First-principles data

compound & space group & system & functional & remark & result \\
\hline
bare Si(100), with buckled dimers (p(2×2)) & - & O atom (bonded to C, and to Si of the surface) of intact adsorbed acetic acid, coverage 0.85 per nm² & PBEsol ΔSCF on r2SCAN+rVV10 geometries & not checked against measurements & O 1s binding energy minus that of O bonded to C in gaseous AcOH -2.04 eV \\
loss of one Cl atom from adsorbed Ti(NH$_{2}$)Cl$_{2}$ to the N/Ti-terminated TiN(100) surface, leaving Ti(NH$_{2}$)Cl* and Cl* & - & - & r2SCAN+rVV10//rev-vdW-DF2 & the same calculation in rev-vdW-DF2 missed its lab check & transition-state energy relative to the adsorbed reactant 0.78 eV \\
the gas-phase reaction MoCl5(OMe2) → MoCl5 + Me2O & - & - & PBE0-D3(BJ) & this method missed its lab check & bond dissociation enthalpy (BDE) at 298 K 56.6 kJ/mol; reaction entropy at 298 K and 1 bar 152 J/(mol K) \\
prereaction complex for the insertion SiHCl$_{3}$(g) + SiH$_{2}$(g) → SiH$_{3}$SiCl$_{3}$(g) & - & multiplicity: singlet & ωB97X-D3(BJ) & - & scissile Si–H bond distance 1.46 angstrom; Mayer bond order of the reaction's scissile Si–H bond 0.95; Si–Si distance (bond formed in the reaction) 3.45 angstrom; Si–Si Mayer bond order (bond formed in the reaction) 0.07; r_Si–H (bond formed during the reaction) 3.34 angstrom; Mayer bond order of the Si–H bond formed in the reaction 0.00 \\
pristine W(110) & - & B atom (bonded to 4 H and B, and to 2 W of the surface) of intact adsorbed B2H6, θ = 0.88 nm⁻² & RPBE ΔSCF on r2SCAN+rVV10 geometries & not checked against measurements; partly dissociated, with a bond stretched by over 18%; at best metastable, as a reacted form is lower & vacuum-referenced B 1s binding-energy shift (work function of the adsorbate-free surface added) vs. gas-phase B$_{2}$H$_{6}$ (B bonded to 4 H and B) -1.71 eV \\
IGZO (ZnInGaO$_{4}$) & R3m & erbium substitutional on gallium, ordered model, charge q = 0, n$_{def}$ = 1×10²⁰ cm⁻³ & r2SCAN + T-matrix and Boltzmann transport & this method missed its lab check; the real, disordered material conducts heat much less well & lattice thermal conductivity perpendicular to the c axis at room temperature 21.7 W/m·K; lattice thermal conductivity along the c axis at room temperature 17.2 W/m·K \\
fluorinated α-Al$_{2}$O$_{3}$ (0001) surface with an F coverage of 10.2 nm⁻² & - & reaction Al* + 3 F* + 2 NH3(g) → Al vacancy + AlF3(NH3)2(g) at a top Al atom (originally bonded to 3 F and 3 O), rebuilt surface geometry, in-plane cell area 1.37 nm² & rev-vdW-DF2//r2SCAN+rVV10 & not checked against measurements; the starting site has a lower form; the surface has many rebuilt forms, and lower ones may exist & ΔE$_{rxn}$ per atom removed (overall reaction) 1.48 eV \\
amorphous In-Ga-Zn oxide (In:Ga:Zn = 2:1:2) & - & O atom (bonded to 2 In and 1 Ga; 3.12 Å from the defect) at an O vacancy (charge 0; the missing O was bonded to 3 In and 1 Ga; nearest metals Ga at 1.6 Å, In at 1.9 Å, In at 2.4 Å, In at 2.4 Å and Ga at 3.5 Å) & DFT-r2SCAN & not checked against measurements; a learned potential made the glass; with the core hole its sign may differ & initial-state O 1s core-level shift (CLS) from the mean O binding energy in the defect-free film -0.36 eV; initial-state O 1s core-level binding energy shift relative to the same atom in the defect-free structure 0.14 eV \\
CH$_{2}$CHCHCH$_{2}$ on Rh(211) & - & A = 1.07 nm² & rev-vdW-DF2 & - & work function at a coverage of 3.7 per nm² 4.05 eV; average net Bader charge on each adsorbate at 3.7 nm^-2 -0.24 e \\
Bi:HfO$_{2}$ in the antipolar Pbca phase, 12.5 cation% Bi, with compensating V_O on 3.12% of O sites & - & fully relaxed Hf$_{28}$Bi$_{4}$O$_{62}$ supercell, one special quasi-random structure & DFT (LDA) & not checked against measurements & short lattice constant of the pseudocubic cell 5.031 angstrom; intermediate-length cell edge in the pseudocubic setting 5.073 angstrom; largest of the three pseudocubic cell lengths 5.206 angstrom \\
Sn-O bond breaking by OH⁻(aq) in SnO$_{2}$ modeled as a Sn(OH)$_{3}$-OSn(OH)$_{3}$ cluster & - & hydrolysis reaction, 4 additional explicit waters, etchant concentration 1 mol/L & PBE0-D3(BJ)/SMD//B3LYP-D4 & this method missed its lab check; includes the metal's uptake of water; the metal may hold too few waters; forms with a further bridge, which can be much lower, were left out & Gibbs energy change ΔG for forming the prereaction complex from the separated reactants at 25 °C -113.3 kJ/mol; Gibbs free energy of activation for Sn–O bond cleavage at 25 °C relative to the separated reactants -73.3 kJ/mol; G(product complex) − G(separated reactants) at 25 °C -88.2 kJ/mol \\
amorphous In-Ga-Zn oxide (In:Ga:Zn = 1:1:4) & - & Zn atom (bonded to 4 O; 3.45 Å from the defect) at an O vacancy holding one H (charge -1; as H on metal; the missing O was bonded to 1 Ga and 3 Zn; nearest metals Ga at 1.7 Å, Zn at 2.0 Å, Zn at 2.5 Å, Zn at 2.6 Å and Zn at 3.3 Å) & HSE06 on r2SCAN geometries & such values missed their lab check; a learned potential made the glass; it may ionize in a larger cell; metals trap two of the electrons, and in HSE06 such forms are almost never as stable as charge +1; includes a lasting rearrangement of the glass & ⁶⁷Zn quadrupolar coupling constant C_Q 18.9 MHz \\
amorphous indium zinc oxide with an atomic In:Zn ratio of 1:2 & - & H atom (of a hydroxyl; nearest O at 1.010 and 1.58 Å; its O has Zn at 2.02 Å (which has 4 O), In at 2.16 Å (5 O), In at 2.34 Å (6 O)) at interstitial H (charge +1; as a hydroxyl; nearest metals Zn at 2.4 Å, Zn at 2.6 Å, Zn at 2.6 Å, In at 2.7 Å and In at 2.8 Å) & LAK on r2SCAN geometries & such values missed their lab check, which had only other elements; a learned potential made the glass & ²H NMR quadrupolar coupling parameter C_Q 0.167 MHz; asymmetry η$_{Q}$ of the quadrupole coupling tensor 0.08 \\
a-Si$_{3}$N$_{4}$ surface bearing 4.3 NH$_{2}$ groups and 4.3 NH groups per nm² & - & reaction N-H* + Ge2H6 → N-GeH2(GeH3)* + H2, supercell area of 1.16 nm² & HSE06-D3(BJ)//r2SCAN+rVV10 & not checked against measurements; its edge-sharing tetrahedra may be unusually reactive; one patch of a glass that a learned potential made; the slab has a lower form & reaction energy from the separated reactants to the adsorbed products -0.28 eV; E(separated products) − E(separated reactants) -0.14 eV; desorption energy of the gaseous by-product 0.14 eV \\
Lu$_{2}$Ir$_{3}$Si$_{5}$ & Ibam & geometry optimized at the r²SCAN level, axis convention c < a < b & DFT-PBEsol & - & ballistic-limit conductance per cross-sectional area, current crossing the (001) plane 0.302 ×10¹⁵ S/m²; ballistic-limit conductance per cross-sectional area, current crossing the (100) plane 0.226 ×10¹⁵ S/m²; ballistic-limit conductance per cross-sectional area, current crossing the (010) plane 0.245 ×10¹⁵ S/m²; ballistic-limit conductance per cross-sectional area, current crossing the (110) plane 0.249 ×10¹⁵ S/m²; ballistic-limit conductance per cross-sectional area, current crossing the (101) plane 0.291 ×10¹⁵ S/m²; ballistic-limit conductance per cross-sectional area, current crossing the (011) plane 0.287 ×10¹⁵ S/m² \\
bare Ag(111) & - & ordered monolayer of the thiol C12H10S (R-SH → RS* + ½ H2, R = biphenyl-4-yl), 3.97 molecules per nm², 2 per cell & BEEF-vdW on rev-vdW-DF2 geometries & not checked against measurements & substrate workfunction (WF) before SAM deposition 4.67 eV \\
the reaction SiO* → O* + Si* on Ni/Si-terminated NiSi(111) & - & - & r2SCAN+rVV10//rev-vdW-DF2 & not checked against measurements & ΔE$_{rxn}$ (species adsorbed separately) -0.12 eV \\
gaseous RhCl4⁻ & - & triplet, anion of: rhodium tetrachloride & ωB97M-V//ωB97X-D3(BJ) & - & S–T gap E$_{singlet}$ − E$_{triplet}$ (without ZPVE) 0.19 eV \\
saddle point of the gas-phase MoO$_{2}$Br$_{2}$ + Si(OCH$_{3}$)(OSiH$_{3}$)$_{3}$ → MoO$_{2}$(CH$_{3}$O)Br + SiBr(OSiH$_{3}$)$_{3}$ reaction & - & singlet path; second reactant: a molecular model of a methoxy group; surface modeled: silica & ωB97X-D3(BJ) & - & length of the Mo-Br bond being cleaved 2.78 angstrom; Mayer bond order of the breaking Mo–Br bond 0.45; length of the Si-O bond being cleaved 2.06 angstrom; Mayer bond order of the breaking Si–O bond 0.42; incipient Mo–O bond distance 1.97 angstrom; Mayer bond order of the developing molybdenum–oxygen bond 0.61 \\
Al-doped polar orthorhombic Hf$_{0.5}$Zr$_{0.5}$O$_{2}$ (Pca2₁) with Al on 12.5% of cation sites and charge-compensating vacancies on 3.12% of O sites & - & fully relaxed Hf$_{14}$Zr$_{14}$Al$_{4}$O$_{62}$ supercell, one special quasi-random structure & r2SCAN+rVV10 & not checked against measurements; the polar phase is strongly distorted; a more distorted form of the stress-free polar phase is lower; uncertain, as one strain is very soft & arithmetic mean of the Voigt and Reuss bulk moduli 186 GPa; shear modulus (Voigt–Reuss–Hill average) 74 GPa \\
bare Ru(0001) & - & reaction Hf(NMe2)4 → C8H23HfN4* + H* (by C-H scission; Hf(NMe2)4 = tetrakis(dimethylamido)hafnium) at a full inhibitor layer of ethanol (bound by EtOH → C2H5O* + ½ H2; 5.7 per nm²), less one molecule per cell,, 1.57 nm² cell & rev-vdW-DF2//r2SCAN+rVV10 & not checked against measurements; the inhibitors move aside, over an unknown barrier & reaction energy from the separated reactants to the adsorbed products -0.18 eV \\
the aqueous oxidation of the Si-Si bond of Si(SiH3)(PH2)(OH)-SiH3 (a cluster model of silicon with phosphorus) by peracetic acid & - & 3 further explicit waters, etchant at 1 mol/L, multistep oxidation & ωB97M-V/SMD//B3LYP-D4 & this method missed its lab check; the change with temperature is unreliable & Gibbs free energy barrier at 80 °C (largest rise from the reactants or any preceding minimum) 100.0 kJ/mol; log10 of the Eyring rate constant per bond (s⁻¹) at 80 °C and 1 M etchant -1.9 \\
gaseous (benzene)(1,3-cyclohexadiene)ruthenium (Ru(C6H6)(chd)) & - & Ru atom (bonded to 10 C), isolated gas-phase molecule & PBEsol ΔSCF on r2SCAN+rVV10 geometries & its lab check passed, but lacked some of these elements; less sure for a transition metal in a compound & core-level Ru 3d5/2 binding-energy shift (relative to Ru bonded to 10 C in gaseous RuCp2) -0.38 eV \\
Lu:Hf$_{0.5}$Zr$_{0.5}$O$_{2}$ in the antipolar Pbca phase, 12.5 cation% Lu, with compensating V_O on 3.12% of O sites & - & fully relaxed Hf$_{14}$Zr$_{14}$Lu$_{4}$O$_{62}$ supercell, one special quasi-random structure & DFT-PBEsol & not checked against measurements & short lattice constant of the pseudocubic cell 5.055 angstrom; intermediate-length cell edge in the pseudocubic setting 5.100 angstrom; largest of the three pseudocubic cell lengths 5.227 angstrom \\